{"formula": "Gd₂TiAlO₆", "sg": "Fm3̄m, cubic", "xc": "GGA-PBEsol", "mean atomic volume [Å3/atom]": 10.8}
{"formula": "rhombohedral perovskite CsGeCl₃", "case": "ε_biax = -0.75% in the (0001) plane", "xc": "SevenNet-l3i5 (machine-learned potential)", "mean atomic volume [Å3/atom]": 34.4}